compound, system, method, remark, result
"slab model of the orthorhombic Pca21 HfO2 (011) surface (free-standing, 8 cation layers)", "polar axis c, 1×2 cell, with 3 × (OH⁻ added on the positive face and H⁺ added on the negative face) per 74 Å² cell", r2SCAN+rVV10, not checked against measurements; it may have no barrier to the lower form; sensitive to the arrangement of H; only metastable; the k-mesh can miss a band edge, ionization potential E_vac − E_VBM at the positively polarized surface 7.29 eV; ionisation energy at the polarisation's negative face 5.06 eV; EA of the positively polarized surface 4.00 eV; χ (P⁻ surface) 1.77 eV; theoretical energy band gap (counting any surface states) 3.3 eV
parallel bilayer InSe sliding from the AbbA BccB to the AbbA CaaC configuration, "under a vertical pressure of 8 GPa, sites lettered from the bottom, anions in capitals", rev-vdW-DF2, the same calculation in r2SCAN+rVV10 missed its lab check; sensitive to the choice of valence shells, width of a shear stacking boundary according to the Frenkel-Kontorova model 1.40 nm
α-cristobalite SiO2(101) with 4.9 single silanols per nm², "C atom (in C12H29HfO4; bonded to 3 H and C; one of 8 alike) of reacted Hf(OiPr)4 (turned into C12H29HfO4 (with H from the slab, on O)), coverage 0.61 per nm²", r2SCAN ΔSCF on r2SCAN+rVV10 geometries, "its lab check passed, but had no case like this; other products may be lower", "EB(C 1s) (adsorbate-free surface E_vac = 0, calibrated to one experimental line) 289.87 eV"
the Σ29 (730)[001] symmetric tilt grain boundary in bcc W, -, r2SCAN meta-GGA, not checked against measurements, work of separation (W_sep) 5.18 J m⁻²
cyclo[C(CH2CH3)CH2CH2CH2CH2]* → cyclo[C(CH2CH3)CH2CH2CH2CH]* + H* on Ir(211), -, optB88-vdW//rev-vdW-DF2, the same calculation in rev-vdW-DF2 missed its lab check, "ETS − EIS, with the adsorbed reactant as initial state 0.06 eV"
amorphous-phase InGaZnO4, "H atom (of a hydroxyl; nearest O at 1.000 and 1.61 Å; its O has Ga at 1.96 Å (which has 5 O), Zn at 2.07 Å (5 O), In at 2.55 Å (5 O)) at interstitial H (charge -1; as a hydroxyl; nearest metals Ga at 2.6 Å, Zn at 2.6 Å, Zn at 2.8 Å, In at 2.9 Å and In at 3.1 Å)", LAK on r2SCAN geometries, "such values missed their lab check, which had only other elements; a learned potential made the glass; metals trap two of the electrons, and in HSE06 such forms are almost never as stable as charge +1", ²H quadrupole coupling C_Q (eQV_zz/h) 0.186 MHz; EFG asymmetry parameter η 0.02
rock salt GaN with Zn on 12.5% of the cation sites and Zr on 12.5% of the cation sites, "stress-free, one quasi-random Ga36Zn6Zr6N48 cell", HSE06 on r2SCAN+rVV10 geometries, the same calculation in r2SCAN+rVV10 missed its lab check, relative energy (wurtzite phase = 0) 649.2 meV per formula unit
amorphous Ga2O3, interstitial H (charge -1), r2SCAN meta-GGA, "not checked against measurements; a learned potential made the glass; without the cell's charged background, about 0.2 eV higher per unit of positive charge; with the core hole its sign may differ; some sites aren't minima in HSE06; some sites include a lasting rearrangement of the glass; most sites probably have a lower form", "initial-state O 1s core-level shift (CLS) in binding energy versus the same atoms in the pristine host, averaged first over O within a 4 Å radius of the defect and then over 16 defect sites -0.14 eV; initial-state O 1s binding energy shift (averaged over O atoms within 4 Å of the defect, relative to the same atoms in the defect-free structure, minimum of 16 sites) -0.28 eV; initial-state O 1s BE shift (avg. over O within 4 Å of the defect vs. same atoms without it, max. of 16 sites) 0.13 eV"